According to DFT (LDA), SiC (space group P-6m2) (+2.4% biaxial strain in the (0001) plane) has a lowest zone-center optical phonon frequency (negative if imaginary) of 68.97 1/cm.